HfSn2S5Se (Cm) | optB88-vdW | formation energy per atom -0.84 eV/atom